Computed values

With evGW0@PBEsol, we obtain for Rb₂Ag₂HfO₄ [C222, orthorhombic] a calculated VBM–CBM gap of 2.37 eV.